Simulation summary

Ir on W's site in amorphous W36Si14N50, mean over sites
functional: PBEsol on r2SCAN geometries
remark: not checked against measurements; a learned potential made the glass; the glass settled further at some sites
substitution energy (against bulk Ir and bulk W): 0.37 eV